{"compound": "MoNb4Zr4", "space_group": "I4/mmm", "method": "PET-OMat-S (machine-learned potential)", "enthalpy of formation [eV atom⁻¹]": 0.04}